According to PBEsol, a 6-atom Bi cluster on bare RuO2(110) (lowest heaped or upright form) (remark: the slab's magnetism may be an artefact) has a minimum Bi–Bi distance within the cluster of 2.98 angstrom, a nearest-neighbour distance to surface O of 2.15 angstrom, a net atomic charge summed over the cluster, Bader method of 2.51 e, a total Hirshfeld spin moment of the cluster of 0.0 Bohr magnetons and an E_adh (vs. isolated cluster at its as-adsorbed geometry, positive if bound) of 7.50 eV.
At the r2SCAN+rVV10 level, Bi_6 on Si(111):CH3, one CH3 per outermost Si atom (lowest-energy non-flat-lying structure) shows a minimum Bi–Bi distance within the cluster of 3.01 angstrom, a nearest-neighbour distance to surface H of 3.20 angstrom, a net atomic charge summed over the cluster, Bader method of 0.07 e, a total Hirshfeld spin moment of the cluster of 0.0 Bohr magnetons and an E_adh (vs. isolated cluster at its as-adsorbed geometry, positive if bound) of 0.66 eV.
According to r2SCAN+rVV10, Bi4/Al(111) (lowest-energy non-flat-lying structure) has a minimum Bi–Bi distance within the cluster of 3.00 angstrom, a nearest-neighbour distance to surface Al of 2.81 angstrom, a total Hirshfeld spin moment of the cluster of 0.0 Bohr magnetons and an E_adh (vs. isolated cluster at its as-adsorbed geometry, positive if bound) of 4.97 eV.